Simulation summary

* IrPtGe2 (P21/m): GGA-PBEsol bulk modulus 185 GPa
* In7GaSb8 (Pmm2), neutral H interstitial, 32-atom cell, from the pure elements: SevenNet-0 (machine-learned potential) defect formation energy 0.42 eV
* (010) Al3B2P4As surface (Cm), 3.6 Å thin film: r²SCAN E_surf 0.70 J/m^2
* Cd4Hg2S3Se3 (Pmm2), iodine atom occupying a selenium lattice site (site 1 of 3), 1 of 6 replaced: LDA substitution energy 0.60 eV
* Nb2IrS6 (C2/m), sheet, 2 layers: r2SCAN+D3(BJ) cleaving energy 0.42 J/m^2
* (110) Ca2Cr3O8 surface (C2/m), 5.1 Å thin film: PBEsol+SOC workfunction 4.56 eV
* (110) PbSe2 surface (Pa-3), 10.1 Å thin film: TM calculated min. direct gap 1.077 eV
* AlSiO3, (10-10)-oriented film, approximately 8 Å thick, indexed in the ordered unit cell, with Te on the outermost O sites: GGA-PBEsol conduction band minimum below the vacuum level 3.03 eV
* CdZnSeTe (I212121), neutral Te vacancy (site 2 of 2), 32-atom cell, from the pure elements: SCAN+rVV10 (remark: doubtful: it includes the strain energy of another functional's geometry) defect formation energy 2.90 eV
* Ta3Nb5 (P4/mmm): HSE near-Fermi-level density of states (DOS, window half-width ≈ 0.2 eV) 1.218 states/eV per atom
* ZrTi7C4 (Pm), neutral Ti vacancy (site 3 of 5), 36-atom cell: LDA near-Fermi-level density of states (DOS, window half-width ≈ 0.4 eV) 0.680 states/eV per atom
* coesite (SiO2) (C2/c), zinc atom occupying a silicon lattice site (site 1 of 2), 1 of 8 replaced: MACE-MPA-0 (machine-learned potential) substitution energy 8.69 eV
* MgMnTeSe (Pmm2): r²SCAN mean atomic volume 29.2 Å³ per atom
* Sr7Bi3O2 (I4/mmm), neutral Bi-on-Sr antisite (site 3 of 3), 24-atom cell, from the pure elements: MACE-MPA-0 (machine-learned potential) defect formation energy 1.90 eV
* BaSc2S3 (P-3m1), tantalum atom occupying a scandium lattice site, 1 of 8 replaced: MS-PBEl near-Fermi-level density of states (DOS, window half-width ≈ 0.4 eV) 0.415 states/eV per atom
* NbSe3 (P2_1/m): PBEsol+DMFT highest long-lived on-site d-electron moment in the paramagnetic (PM) phase 0.113 Bohr magnetons, maximum short-time (τ = 0) d-shell moment 1.680 Bohr magnetons, quasiparticle mass renormalization 1.085
* CdHg2Se2Te (Cmc21), (100) surface, 19.8 Å film: GGA-PBEsol conduction band minimum below the vacuum level 4.88 eV
* Sc3ZnAl3Si2 (P-62m): MACE-MPA-0 (machine-learned potential) mean atomic volume 17.2 Å³ per atom
* Hf2Ru6C (Fm-3m), boron atom occupying a carbon lattice site, 1 of 4 replaced: TASK near-Fermi-level density of states (DOS, window half-width ≈ 0.4 eV) 0.899 states/eV per atom
* Zn2CdHg2Se2Te3 (P1): PBEsol+D3 (remark: doubtful: it includes the strain energy of another functional's geometry) ΔHf -0.29 eV/atom
* MgSn2As2 (R-3m): MACE-MPA-0 (machine-learned potential) Hill-averaged shear modulus GH 19.92 GPa, VRH Young's modulus 51.35 GPa, C11 74.89 GPa, C12 25.30 GPa, C13 28.97 GPa, C33 52.00 GPa
* Ti3Mo13 (Amm2), zirconium atom occupying a titanium lattice site (next to 12 Mo and 2 Ti), 1 of 6 replaced: r²SCAN unit-cell parameter a 6.317 angstrom, length of lattice vector b 8.925 angstrom, length of lattice vector c 8.944 angstrom, mean dopant-site bond length (CN = 14) 2.953 angstrom, relative change in volume per atom 0.988 %
* (110) Hf3Cu surface (P4/mmm), 4.4 Å thin film: GGA-PBEsol workfunction 4.01 eV
* Cr2AgSe4 (I4_1/amd), palladium atom occupying a silver lattice site, 1 of 4 replaced: GGA-PBEsol unit-cell parameter a 7.395 angstrom, length of lattice vector c 10.48 angstrom, mean dopant-site bond length (CN = 4) 2.442 angstrom, relative change in volume per atom -1.208 %